PBE0-D3(BJ) gives gaseous Hf(NHtBu)4 a Hf-N bond distance, center to ligand of 2.042 Å, an intrinsic atomic orbital partial charge on the central hafnium of 1.39 e and a net atomic charge of the central hafnium atom by Bader partitioning of 2.50 e. B3LYP-D4/C-PCM predicts that the first transition state in the aqueous cleavage of the Hf-N bond of Hf(OH)3-NH2 (a cluster model of the oxidised surface of a nitride of Hf) by HCl (3 further explicit waters, etchant at 1 mol/L, its parts already together, a path on which the metal first binds the new group; at this point: Hf-Cl forms) has a d(Hf–N) for the bond to the leaving group of 2.328 Å, a magnitude of the imaginary frequency ν‡ of 53 cm⁻¹, a forming Hf–Cl bond distance of 3.405 Å and a ∠(forming bond, bond to LG) of 67 °. ωB97X-D3(BJ) gives gaseous Hf(NCO)4⁻ (doublet, anion of: tetrakis(isocyanato)hafnium) a distance from central Hf to ligand N of 2.116 Å, a smallest nitrogen–hafnium–nitrogen angle of 96 ° and a widest angle at hafnium between two Hf–N bonds of 143 °. B3LYP-D4/C-PCM gives the third transition state in the aqueous cleavage of the Hf-N bond of Hf(OH)3-NH2 (a cluster model of the oxidised surface of a nitride of Hf) by HF2⁻ (3 further explicit waters, etchant at 1 mol/L, a path on which the metal first binds the new group; at this point: Hf-N breaks) a d(Hf–N) for the bond to the leaving group of 3.205 Å and a magnitude of the imaginary frequency ν‡ of 90 cm⁻¹. ωB97X-D3(BJ) predicts that gaseous Hf(NMe2)2(NEtMe)⁻ (singlet, anion of: bis(dimethylamido)(ethylmethylamido)hafnium) (remark: more diffuse functions might bind the anion more) has a distance from central Hf to ligand N of 2.079 Å, a smallest nitrogen–hafnium–nitrogen angle of 112 ° and a widest angle at hafnium between two Hf–N bonds of 127 °.